{"compound": "cubic tungstia", "method": "GW (G0W0 from PBE)", "calculated band gap [eV]": 1.0, "experimental value": "WO3 (P21/c): band gap = 2.6 eV"}
{"compound": "orthorhombic perovskite yttrium orthoscandate", "method": "DFT-r2SCAN", "remark": "doubtful: it includes the strain energy of another functional's geometry", "relative total energy (P3m1 phase taken as zero) [meV/atom]": -105.2}
{"compound": "InGaN2", "space_group": "Cm", "method": "DFT-PBE", "crystal density [g/cc]": 6.372, "mean nearest-neighbor separation [Å]": 2.022, "a [Å]": 12.52, "cell parameter along the b axis [Å]": 3.389, "c lattice constant [Å]": 8.110, "interaxial angle β in the conventional cell [°]": 105.0}
{"compound": "MgZnW2O8", "space_group": "P2", "method": "DFT-PBEsol", "smallest first-neighbour distance of zinc [Å]": 2.025, "longest center-to-vertex distance in the Zn coordination polyhedron [Å]": 2.191}
{"compound": "NiIrGeSi", "space_group": "Pmc2_1", "system": "+3.6% [001] uniaxial strain", "method": "DFT-r2SCAN", "longest center-to-vertex distance in the Ge coordination polyhedron [Å]": 2.783, "average transverse strain [%]": -1.465}
{"compound": "ZnSn3O4", "space_group": "Fmm2", "method": "r2SCAN+D3(BJ)-ATM", "electron band mass [m0]": 0.33}
{"compound": "GaAl2P3", "space_group": "P3m1", "system": "-0.8% biaxial strain in the (0001) plane", "method": "GFN1-xTB (tight binding)", "E_strain [meV/atom]": 1.211, "mean in-plane stress (negative in compression) [GPa]": -1.164}
{"compound": "potassium hexabromoselenate(IV)", "space_group": "Fm-3m", "system": "-1% (001) biaxial strain", "method": "GLLB-SC", "electron band mass [m0]": 0.36}
{"compound": "Cu2NI", "space_group": "C2", "method": "PBE+D4", "volume [Å3/atom]": 20}
{"compound": "Sn4ZrS8Se2", "space_group": "P3m1", "system": "+0.5% (0001) biaxial strain", "method": "PBE+D3(BJ)", "a [Å]": 3.713, "c lattice constant [Å]": 29.04, "crystal density [g/cc]": 4.695, "mean nearest-neighbor separation [Å]": 2.605, "smallest first-neighbour distance of selenium [Å]": 2.691, "longest center-to-vertex distance in the Se coordination polyhedron [Å]": 2.692}
{"compound": "Ni4Si3Ge", "space_group": "Pm", "system": "-2.4% (010) biaxial strain", "method": "DFT (LDA)", "electronic DOS in a window of about ±0.2 eV centered on the Fermi energy [states/eV per atom]": 0.245}
{"compound": "Ir4TiZr", "space_group": "F-43m", "system": "pressurized to 15 GPa", "method": "DFT-PBEsol", "a [Å]": 7.161, "crystal density [g/cc]": 16.43, "mean nearest-neighbor separation [Å]": 2.674, "smallest first-neighbour distance of iridium [Å]": 2.527, "longest center-to-vertex distance in the Ir coordination polyhedron [Å]": 2.537, "ΔV/V [%]": -4.782}
{"compound": "HgCdS2", "space_group": "P-4m2", "method": "Stillinger-Weber (force field)", "volume [Å3/atom]": 25}
{"compound": "InBAl2N4", "space_group": "P3m1", "method": "GW (G0W0 from PBE)", "calculated min. direct gap [eV]": 2.150}
{"compound": "Ga3As2P", "space_group": "P3m1", "system": "lattice parameters set to In3As2P values", "method": "PET-MAD-S 1.6+D3(BJ) (machine-learned potential)", "bulk modulus [GPa]": 25}
{"compound": "copper antimony ditelluride", "space_group": "R3m", "method": "AM05", "remark": "doubtful: it includes the strain energy of another functional's geometry", "E_f [eV atom⁻¹]": 0.1}